DFT results

chromium titanium hafnium nitride CrTiHfN3 (space group No. 107) / PET-OMat-S (machine-learned potential) (remark: without LO-TO splitting) / top optical phonon: 631 cm⁻¹
PbSnSTe (space group No. 160), neutral point defect V_S, relative to the pure elements, supercell of 28 atoms / DFT (PBE) / defect formation energy: 1.92 eV
rock-salt NaCl(110), 21.8 Å thick layer / HSEsol / ionization potential: 7.26 eV [experiment: NaCl (Fm-3m): ionisation energy = 8.54 eV (photoelectric threshold)]
Hg3ZnSe2S2 (space group Pm) / DFT-LDA / computed band gap: 0.00 eV